Calculated properties

Calculations on CrRh8 [I4/mmm] with r2SCAN yield an optical dielectric constant (real part, 633 nm) of -30 and an imaginary relative permittivity (2nk) at 633 nm of 33.